crystal & space group & case & functional & remark & result \\
\hline
sapphire (Al₂O₃) & - & substitutional bismuth on the aluminum site, charge 0, atom: Bi with 6 O at 2.14 to 2.34 Å, part of the defect & PBEsol ΔSCF on r2SCAN geometries & such values missed their lab check, which had only other elements; the frozen core may make Bi's shifts too large & Bi 4f core-level binding energy shift relative to substitutional Bi on the Al site in charge state +2 -2.27 eV \\
aqueous-phase scission of the silicon–oxygen bond in Si(OSiH$_{3}$)$_{2}$(OCH$_{3}$)-OSiH$_{3}$ (a molecular model for SiO$_{2}$) by HF & - & associative attack at 1 molar etchant, with 3 more water molecules included explicitly & B3LYP-D4/C-PCM & this method missed its lab check & free energy difference at 25 °C between the two points that fix the ωB97M-V barrier (upper minus lower) 73.0 kJ mol⁻¹ \\
an isolated pair of neutral H and Mo atoms & - & lowest electronic state found, the interaction energy over the bare nuclei's repulsion & scalar-relativistic r2SCAN & not checked against measurements & Coulomb screening function at an internuclear distance of 1.2 Å 0.00186; Coulomb screening function at an internuclear distance of 1.3 Å -0.00123; Coulomb screening function at an internuclear distance of 1.4 Å -0.00349 \\
zinc-blende AlAs & F-43m & Sc on Al's site, in the growth that favours it most, with chemical potentials relative to the elements of -3.19 eV for Sc and -1.25 eV for Al & r2SCAN with HSE06 band edges & the defect may not keep this charge in a larger cell; not checked against measurements & defect formation energy at the valence band maximum (q = -1) 4.06 eV \\
ZnInGaO4 & R3m & Al on Ga's site & DD-RSH-CAM & the carriers may be the host's own; a charge may not be stable & most positive thermodynamically stable charge state 2 e \\
zincblende GeSi & F$\bar{4}$3m & Hf$_\text{Si}$, at the chemical-potential limit giving the lowest formation energy, Δμ(Hf) = -1.72 eV, Δμ(Si) = 0 eV (elemental references) & r2SCAN with HSE06 band edges & the defect may not keep this charge in a larger cell; not checked against measurements & defect formation energy at the valence band maximum (q = +2) 4.12 eV; defect formation energy at the valence band maximum (q = -2) 6.77 eV \\
(0001)-oriented crystalline SiO$_{2}$ (α-quartz) with 9.7 geminal surface hydroxyls per nm² & - & W atom (in C12H31N4W; bonded to 4 N, and to O of the surface) of reacted W(NtBu)2(NMe2)2 (turned into C12H31N4W (with H from the slab, on O)), coverage 0.70 × 10¹⁴ cm⁻² & r2SCAN+rVV10 & other products may be lower & shortest W–N bond 1.76 Å; max. W-N bond distance 2.30 Å; length of the W-O bond to the substrate 2.12 Å; vertical offset Δz from the highest non-H atom of the pre-adsorption surface 2.4 Å \\
hydrolytic scission of the Si–O linkage of Si(NH$_{2}$)$_{2}$(OH)-OSiH$_{3}$, a molecular model of silicon oxynitride, facilitated by H$_{3}$PO$_{4}$ in aqueous medium & - & associative attack at 1 molar etchant, with 3 more water molecules included explicitly & ωB97M-V/SMD//B3LYP-D4 & this method missed its lab check & electronic energy of the seventh transition state relative to the separated reactants (H transfer) -114.8 kJ/mol; electronic energy of the seventh intermediate relative to the separated reactants (adduct) -117.4 kJ/mol; electronic energy of the eighth transition state relative to the separated reactants (H transfer) -110.9 kJ/mol; electronic energy of the eighth intermediate relative to the separated reactants (adduct) -113.4 kJ/mol; electronic energy of the ninth transition state relative to the separated reactants (Si-O breaks) -102.5 kJ/mol; electronic energy of the post-reactive complex measured from the reactants at infinite separation -137.5 kJ mol⁻¹ \\
Ta segregated to the Σ3(110) twist grain boundary of bcc Mo & - & one segregated atom for every 0.84 nm² of boundary & r2SCAN meta-GGA & only its sign was checked against measurements & Rice-Wang ΔW$_{sep}$ per solute, most favorable free-surface site on either side of the fracture (< 0 embrittling) -0.04 eV; work of separation with solute minus that without, per area (solute at the most stable site of either fracture surface) -0.01 J m-2 \\
cubic Sc$_{2}$O$_{3}$ & Ia$\bar{3}$ & Zr$_\text{Sc}$, lattice site of multiplicity 8 and Wyckoff letter a, bonded to 6 O, bond lengths averaging 2.12 Å & HSE06 hybrid DFT & less sure for a partly filled d or f shell; a charge may not be stable; the host's gap may be too narrow; this method missed its lab check & (+/0) thermodynamic transition level above the valence band edge 5.09 eV; (+/0) thermodynamic transition level below the conduction band edge 0.62 eV; (0/-) thermodynamic transition level above the valence band edge 5.26 eV; (0/-) thermodynamic transition level below the conduction band edge 0.45 eV \\
the gas-phase reaction Te(OEt)2 → TeH(OEt) + MeCHO & - & - & r2SCAN-D4//PBE0-D3(BJ) & not checked against measurements & molar enthalpy of reaction, Δ_rH_m, at 298 K 51.1 kJ mol⁻¹ \\
C at the [1$\bar{2}$10](20$\bar{2}$1) STGB in hcp Ru (tilt axis [1$\bar{2}$10], boundary plane (20$\bar{2}$1)) & - & optimal segregation site, A = 0.72 nm² per solute atom & r2SCAN meta-GGA & - & minimum C-Ru distance from the solute 2.05 Å; Q$_{Bader}$(C solute) -0.86 e; Voronoi cell volume of the C solute 8.8 Å³ \\
amorphous In-Ga-Zn oxide (In:Ga:Zn = 1:1:4) & - & O atom (bonded to 2 In, 1 Ga and 1 Zn at 1.88 to 2.34 Å), defect-free, quenched sample 4 & HSE06 on r2SCAN geometries & such values missed their lab check; a learned potential made the glass & ¹⁷O NMR quadrupolar coupling parameter C_Q 3.00 MHz \\
gas-phase dissociative electron attachment e⁻ + RhMe → Rh⁻ + CH3 & - & - & CCSD(T)//ωB97X-D3(BJ) & not checked against measurements; a ground state's spin is unsure; an atom's spin-orbit lowering may be too small & thermochemical reaction threshold ΔE(0 K) 1.23 eV \\
S at the asymmetric 60° grain boundary (-9 3 4)/(-5 -1 20) in C11b MoSi2 & - & most stable arrangement found, 3.32 solute atoms per nm² & r2SCAN meta-GGA & not checked against measurements; the solute changed the boundary's structure; a lower structure may exist & average segregation energy per impurity atom with respect to its preferred site in bulk MoSi$_{2}$ (negative = favourable) -6.75 eV \\
second intermediate in the aqueous cleavage of the Ge-O bond of GeF3-OSiH3 (a cluster model of SiGe's oxide) by HF2⁻ & - & 3 further explicit waters, etchant at 1 mol/L, associative path; at this point: adduct & B3LYP-D4/C-PCM & - & distance between the central Ge and the leaving O 1.885 Å \\
SiH4 adsorbed on Ir(111) precovered with 1.9 acac per nm² & - & 1.61 nm² cell, acac: acetylacetonate & optB88-vdW//rev-vdW-DF2 & the same calculation in rev-vdW-DF2 missed its lab check on clean surfaces; an adsorbed state may be short-lived; it may split as it lands & ΔE$_{ads}$ (negative for stable adsorption) -0.28 eV \\
MoO$_{2}$Cl$_{2}$ on rutile TiO$_{2}$(110) with a fluorinated surface of 5.2 terminal and 5.2 bridging F per nm² & - & not dissociated, surface concentration 0.87E14 cm-2 & r2SCAN+rVV10 & the surface is metastable, as it has a lower form & surface deformation energy 2.11 eV; ΔE$_{def}$ of the adsorbate 1.34 eV; ΔE$_{int}$ of the deformed adsorbate and slab -4.06 eV; nonlocal vdW term of the adsorption energy -0.43 eV; ΔE$_{ZPE}$ on adsorption 0.05 eV; maximum harmonic frequency of the adsorbate 1045 1/cm \\
gas-phase dissociative ionization e⁻ + Ti(OiPr)4 → Ti(OiPr)3 + OiPr⁺ (rearranged) + 2 e⁻ & - & - & ωB97M-V//ωB97X-D3(BJ) & not checked against measurements & thermochemical reaction threshold ΔE(0 K) 9.59 eV \\
stack of two identically oriented BN monolayers gliding from the Ab Bc to the Ab Ca arrangement & - & biaxially strained by -1%, stacking written from the bottom layer up, anion sites capitalized & DFT-LDA & not checked against measurements & lattice const. (fixed to the 1L value at this strain) 2.465 Å; change in the electrostatic potential step (top vacuum minus bottom vacuum) -286.4 mV; switchable out-of-plane polarization P_2D (half the absolute change in dipole per area) 1.268 pC/m; potential energy barrier for sliding one layer over the other 4.43 meV per unit cell; area-normalised energy barrier to interlayer sliding 0.841 meV Å⁻²; maximum lateral force per unit area during interlayer sliding 295 MPa \\
Zn-Ta co-doped wurtzite AlN with 4.17% Zn and 2.08% Ta on the cation sites & - & 0 GPa, one Al$_{45}$Zn$_{2}$TaN$_{48}$ quasirandom supercell, spatially uniform +P to −P switching through P6_3/mmc & r2SCAN+rVV10 & this method missed its lab check; real films switch at far lower fields & intrinsic coercive field for forward switching, from the steepest slope of the energy path 29.0 MV/cm; intrinsic coercive field for backward switching, from the steepest slope of the energy path 28.9 MV/cm \\
amorphous Si$_{3}$N$_{4}$, surface groups: 4.3 NH$_{2}$/nm² + 4.3 NH/nm² & - & reaction [C2H3O2]* + Ru(EtCp)2 → EtCp* + [C2H3O2]Ru(EtCp) (Ru(EtCp)2 = bis(ethylcyclopentadienyl)ruthenium) at a full inhibitor layer of acetic acid (bound by AcOH + NH2* → C2H3O2* + NH3; 4.3 per nm²), less one molecule per cell,, at a gas pressure of 10 Pa, in a 1.16 nm² simulation cell & transition-state theory on rev-vdW-DF2//r2SCAN+rVV10 & not checked against measurements; from a constrained structure, not a true saddle; its edge-sharing tetrahedra may be unusually reactive; one patch of a glass that a learned potential made; the final products' energy is unknown; the slab has a lower form; with estimated vibrations & log₁₀ of the net reaction rate per surface site (s⁻¹) at 150 °C, side reactions ignored -52.9; log₁₀ of the net reaction rate per surface site (s⁻¹) at 250 °C, side reactions ignored -43.1; log₁₀ of the net reaction rate per surface site (s⁻¹) at 350 °C, side reactions ignored -36.4 \\
gaseous NiS⁺ & - & quartet, cation of: nickel monosulfide & ωB97M-V//ωB97X-D3(BJ) & the doublet is spin-contaminated, so the true gap may differ much & ΔE$_{elec}$ (doublet − quartet) 0.18 eV \\
gaseous AgCl(C2H4)⁺ & - & doublet, cation of: chloro(ethylene)silver & ωB97X-D3(BJ) & - & Hirshfeld charge on Ag 0.52 e; Hirshfeld charge on Cl 0.22 e; Hirshfeld charge on the C2H4 ligand 0.26 e; Hirshfeld atomic spin population of silver 0.07; Hirshfeld atomic spin population of chlorine 0.93; Hirshfeld spin population on the ethylene ligand 0.00 \\
gaseous GaI3⁺ & - & doublet, cation of: gallium triiodide & ωB97X-D3(BJ) & - & shortest distance from the central gallium atom to a ligand iodine atom 2.371 Å; maximum centre-to-ligand Ga–I distance 2.487 Å; smallest I–Ga–I bond angle 82 degrees; max. bond angle I-Ga-I 139 degrees \\
CuAl2 & I4/mcm & H-N pair (interstitial H and interstitial N), θ phase structure, 96-site supercell, 4.45 Å apart, sharing no host neighbours, H beside 2 Al, N beside 4 Al & r2SCAN meta-GGA & not checked against measurements & pair binding energy (positive when binding is favorable) 0.019 eV \\
ZrN & Fm$\bar{3}$m & Al randomly substituted for Zr, Zr-site fraction 6%, overall site fraction 2.9/100 & r2SCAN on PBEsol geometries & - & approximate percentage of the projected density of states at E$_{F}$ on Zr atoms 82 %; approximate percentage of the projected density of states at E$_{F}$ on N atoms 17 %; approximate percentage of the projected density of states at E$_{F}$ on Al atoms 0.0 % \\
CH$_{2}$CHCH$_{2}$O on Rh(111) with 5.7 preadsorbed CO per nm² & - & slab cell with a surface area of 1.57 nm² & rev-vdW-DF2 & this method missed its lab check on clean surfaces & formation energy referenced to gas-phase CH$_{4}$, H$_{2}$O and H$_{2}$ 2.39 eV \\
Si-Si bond cleavage in Si(OH)$_{3}$-SiH$_{3}$ (a cluster model of silicon) by H$_{3}$PO$_{4}$ in aqueous solution & - & associative attack at 1 molar etchant, with 3 more water molecules included explicitly & LC-ωPBE-D3(BJ)/SMD//B3LYP-D4 & this method missed its lab check & free energy of the pre-reaction complex with respect to the isolated reactants at 25 °C 20.8 kJ mol⁻¹; ΔG(separated reactants → intermediate adduct) at 25 °C 56.4 kJ mol⁻¹; G$_{rel}$ of TS2 (Si–Si scission + 3 H transfers, 25 °C, zero at isolated reactants) 113.7 kJ mol⁻¹; ΔG of the product complex vs. separated reactants (25 °C) -88.0 kJ mol⁻¹ \\
an O vacancy near the interface of amorphous Al2O3 on amorphous In3GaZn2O8 & - & 2.6 Å into the amorphous In3GaZn2O8 from interface 1, total charge 0, reaction: the O vacancy + H2 → 2 H on its cations & HSE06 hybrid DFT & one path at one site in one model; the reactants have a lower arrangement; not checked against measurements & E$_{a}$ (forward) 0.16 eV; reaction energy -0.83 eV \\
ferroelectric Pca2_1 Hf$_{0.5}$Zr$_{0.5}$O$_{2}$(001) film sandwiched between W(110) electrodes under short-circuit conditions & - & 8 cation planes thick, ordered alloy, bcc W strained to fit the film, abrupt single-domain model, polarization counted from cubic fluorite, with Ti in place of all the outermost cations at its top interface, polarized toward the top interface & PBEsol on r2SCAN+rVV10 geometries & not checked against measurements & out-of-plane electric field in the film (negative when opposite to the polarization) 1.4 MV/cm \\
Y-substituted m-phase ZrO$_{2}$ (P21/c) with an Y cation fraction of 6.25% and a compensating O-vacancy fraction of 1.56% & - & film constrained in plane to the (001) net of the polar phase, biaxially strained by -1%, own lowest-energy orientation, alloy modeled by one Zr$_{30}$Y$_{2}$O$_{63}$ SQS & r2SCAN+rVV10 & - & Y effective coordination number 6.8; average bond distance of Y to its bonded neighbors 2.257 Å; Zr effective coordination number 6.6; average bond distance of Zr to its bonded neighbors 2.128 Å; O effective coordination number 3.4; average bond distance of O to its bonded neighbors 2.133 Å \\